First-principles data

| formula | symmetry | system | theory | remark | result |
|---|---|---|---|---|---|
| monoclinic Zn2In | #12 | - | DFT (LDA) | - | ΔEf 0.1 eV atom⁻¹ |
| ScPdAg | Cmcm | +3% shear strain between [010] and [100] | DFT-PBEsol | - | lowest ω_opt(Γ) (< 0 if imaginary) 59.82 cm⁻¹ |
| rhombohedral TaLaMg2O6 | #148 | - | DFT-PBEsol | - | C33 265.4 GPa; C44 73.33 GPa; Voigt-Reuss-Hill Poisson ratio ν_VRH 0.284; longitudinal wave speed cL in a polycrystal 6.572 km/s; polycrystalline transverse sound velocity 3.609 km/s; θD from the mean sound velocity 512.4 K |
| MgBeGe2As3P | P1 | - | DFT-PBEsol | doubtful | average electron effective mass 0.20 mₑ |